Formula & System & Theory & Remark & Result \\
\hline
the reaction CH3CH2CH3* → CH3CH2CH2* + H* on Al/Rh-terminated RhAl(110) & - & r²SCAN+rVV10//rev-vdW-DF2 & the same calculation in rev-vdW-DF2 missed its lab check & activation barrier from the adsorbed reactant 0.82 eV; energy of the transition state relative to the gas-phase reactant 0.36 eV \\
the reaction HiPr-amd* → iPr-amd* + H* on Co/Si-terminated CoSi2(110) & HiPr-amd: N,N'-diisopropylacetamidine, iPr-amd: N,N'-diisopropylacetamidinate & r²SCAN+rVV10//rev-vdW-DF2 & the same calculation in rev-vdW-DF2 missed its lab check & activation barrier from the adsorbed reactant 0.77 eV; energy of the transition state relative to the gas-phase reactant -1.27 eV \\
the reaction MoF5* → MoF4* + F* on Si-terminated tetragonal MoSi2(112) & - & optB88-vdW//rev-vdW-DF2 & the same calculation in rev-vdW-DF2 missed its lab check; further bonds break past the saddle & activation barrier from the adsorbed reactant 0.16 eV; energy of the transition state relative to the gas-phase reactant -2.71 eV \\
the reaction SiH3CH3* → CH3* + SiH3* on Mo(110) & - & RPBE//rev-vdW-DF2 & it probably has a faster way to split & activation barrier from the adsorbed reactant 0.53 eV; energy of the transition state relative to the gas-phase reactant -0.66 eV \\
surface reaction SiH$_3$OC(CH$_3$)(CHC(CH$_3$)(O))(ads) → SiH$_2$OC(CH$_3$)(CHC(CH$_3$)(O))(ads) + H(ads) on CsCl-type RuSi(110) with Ru/Si termination & - & rev-vdW-DF2 & this method missed its lab check; a lower, chelated state may have been missed; it probably has a faster way to split & activation barrier from the adsorbed reactant 0.28 eV \\
dissociation of H from adsorbed AlH$_3$(N(CH$_3$)$_3$), leaving AlH$_2$(N(CH$_3$)$_3$)* with H* also adsorbed, at Ir(111) & - & RPBE//rev-vdW-DF2 & it probably has a faster way to split & activation barrier from the adsorbed reactant 0.12 eV; energy of the transition state relative to the gas-phase reactant -3.21 eV \\
reaction SiH2N(CH3)2* → N(CH3)2* + SiH2* on Si/Ti-terminated C54-TiSi2(131) (axes a < b < c) & - & rev-vdW-DF2 & this method missed its lab check & activation barrier from the adsorbed reactant 0.29 eV \\
the reaction IrI2* → IrI* + I* on Si-terminated IrSi(011) (axes b < a < c) & - & RPBE//rev-vdW-DF2 & - & activation barrier from the adsorbed reactant 0.20 eV \\
decomposition of the ZnF adsorbate to Zn and F adatoms on ruthenium (0001) & - & rev-vdW-DF2 & this method missed its lab check & activation barrier from the adsorbed reactant 0.34 eV \\
dissociation of adsorbed CH$_2$N into CH$_2$* and N* on Si-terminated t-WSi$_2$(112) (tetragonal) & - & r²SCAN+rVV10//rev-vdW-DF2 & the same calculation in rev-vdW-DF2 missed its lab check; the surface itself rearranges & activation barrier from the adsorbed reactant 1.06 eV \\
the reaction Ta(N(CH3)2)3* → Ta(N(CH3)2)2* + N(CH3)2* on Al-terminated Al3Ta(110) & - & RPBE//rev-vdW-DF2 & - & activation barrier from the adsorbed reactant 0.98 eV \\
surface reaction cyclo[C(CH$_2$CH$_3$)(SiCl)CHCHCHCH](ads) → cyclo[C(CH$_2$CH$_3$)(Si)CHCHCHCH](ads) + Cl(ads) on NiSi(111) with mixed Ni/Si termination & - & optB88-vdW//rev-vdW-DF2 & the same calculation in rev-vdW-DF2 missed its lab check; the surface itself rearranges; the barrier may be too low, as DFT didn't follow the whole path & activation barrier from the adsorbed reactant 0.58 eV \\
fragmentation of surface-bound Ni(cyclo[CCHCHCHCH])(CH$_2$CHCH$_2$) into Ni(CH$_2$CHCH$_2$) and cyclo[CCHCHCHCH] adsorbates on silicon-terminated NiSi$_2$(111) & - & optB88-vdW//rev-vdW-DF2 & the same calculation in rev-vdW-DF2 missed its lab check; the barrier may be far too high, as the path may not begin at the reactant's lowest pose & activation barrier from the adsorbed reactant 0.48 eV \\
the reaction EtCpH* → (EtCp)* + H* on Rh(111) & EtCpH: 1-ethylcyclopentadiene & rev-vdW-DF2 & this method missed its lab check & activation barrier from the adsorbed reactant 0.29 eV; energy of the transition state relative to the gas-phase reactant -2.13 eV \\
Ti(NH$_2$)I$_2$* → Ti(NH)I$_2$* + H* on N/Ti-terminated TiN(100) & - & rev-vdW-DF2 & this method missed its lab check & activation barrier from the adsorbed reactant 0.95 eV \\
the reaction CH3C* → CH3* + C* on Si-terminated PtSi(011) (axes b < a < c) & - & rev-vdW-DF2 & this method missed its lab check; the surface itself rearranges & activation barrier from the adsorbed reactant 2.71 eV \\
CH$_2$CCCHCHC* → CHCCCHCHC* + H* on Al/Ir-terminated IrAl(110) & - & RPBE//rev-vdW-DF2 & - & activation barrier from the adsorbed reactant 1.35 eV \\
acac transfer from adsorbed Al(acac)Cl2 to the Al/Co-terminated CoAl(110) surface to leave adsorbed AlCl2 & acac: acetylacetonate & r²SCAN+rVV10//rev-vdW-DF2 & the same calculation in rev-vdW-DF2 missed its lab check; the slab's lower magnetic state isn't used & activation barrier from the adsorbed reactant 0.98 eV; energy of the transition state relative to the gas-phase reactant -1.52 eV \\
*SiF$_3$CH$_3$ → *CH$_3$ + *SiF$_3$ on the Si-terminated (10$\bar{1}$2) facet of NbSi$_2$ & - & RPBE//rev-vdW-DF2 & the surface itself rearranges; a much lower path may exist; DFT didn't follow the whole path & activation barrier from the adsorbed reactant 1.75 eV; energy of the transition state relative to the gas-phase reactant 1.84 eV \\
the reaction Ta(CO)* → Ta* + CO* on N-terminated ε-TaN(10-11) & - & RPBE//rev-vdW-DF2 & the top lies below the separated reactants or products & activation barrier from the adsorbed reactant 0.72 eV \\
fragmentation of surface-bound BN into adsorbed B and N atoms on the Ni-terminated (100) facet of δ-Ni$_2$Si (Miller indices for b < a < c) & - & rev-vdW-DF2 & this method missed its lab check; the saddle has no imaginary mode on a rigid slab; the surface itself rearranges & activation barrier from the adsorbed reactant 1.88 eV \\
reaction N2* → 2 N* on Al-terminated γ-TiAl(110) & - & r²SCAN+rVV10//rev-vdW-DF2 & the same calculation in rev-vdW-DF2 missed its lab check; the slab's lower magnetic state isn't used & activation barrier from the adsorbed reactant 0.38 eV; energy of the transition state relative to the gas-phase reactant -0.86 eV \\
elementary step BHCl* + * → BCl* + H* on Cu(111) & - & rev-vdW-DF2 & this method missed its lab check & activation barrier from the adsorbed reactant 0.36 eV \\
the reaction CH3F* → CH3* + F* on Mo/N-terminated β-Mo2N(001) & - & rev-vdW-DF2 & this method missed its lab check & activation barrier from the adsorbed reactant 0.69 eV; energy of the transition state relative to the gas-phase reactant 0.21 eV \\
elementary step SiH$_2$CH$_3$* + * → SiHCH$_3$* + H* on W(110) & - & rev-vdW-DF2 & this method missed its lab check & activation barrier from the adsorbed reactant 0.04 eV \\
reaction Al(CH3CH(CH2)CH3)(Me-amd)* → Al(Me-amd)* + CH3CH(CH2)CH3* on Al-terminated RuAl(100) & Me-amd: N,N'-dimethylacetamidinate & RPBE//rev-vdW-DF2 & the barrier may be far too high, as the path may not begin at the reactant's lowest pose & activation barrier from the adsorbed reactant 1.27 eV \\
SiFN(CH$_3$)$_2$* dissociation to SiN(CH$_3$)$_2$* + F* on Si-terminated RhSi(011), a MnP-type structure indexed with b < a < c & - & rev-vdW-DF2 & this method missed its lab check & activation barrier from the adsorbed reactant 0.88 eV \\
reaction Hdmap* → dmap* + H* on Ni(111) & Hdmap: 1-dimethylamino-2-propanol, dmap: 1-dimethylamino-2-propoxide & r²SCAN+rVV10//rev-vdW-DF2 & the same calculation in rev-vdW-DF2 missed its lab check & activation barrier from the adsorbed reactant 0.55 eV; energy of the transition state relative to the gas-phase reactant -0.78 eV \\
CH$_3$NHCHCH$_2$* → CH$_3$NHCHCH* + H* on Co/Si-terminated CoSi(100) & - & r²SCAN+rVV10//rev-vdW-DF2 & the same calculation in rev-vdW-DF2 missed its lab check; the slab's lower magnetic state isn't used & activation barrier from the adsorbed reactant 1.05 eV; energy of the transition state relative to the gas-phase reactant -0.98 eV \\
reaction tmeda* → CH3N(CH3)CH2CHN(CH3)CH3* + H* on Al/Ni-terminated NiAl(110) & tmeda: tetramethylethylenediamine & optB88-vdW//rev-vdW-DF2 & the same calculation in rev-vdW-DF2 missed its lab check & activation barrier from the adsorbed reactant 1.29 eV; energy of the transition state relative to the gas-phase reactant -0.28 eV \\
the reaction Sc(acac)* → Sc* + acac* on Sc/Si-terminated ScSi(010) (axes c < a < b) & acac: acetylacetonate & RPBE//rev-vdW-DF2 & the program warned about an electronic state; the top lies below the separated reactants or products & activation barrier from the adsorbed reactant 2.42 eV \\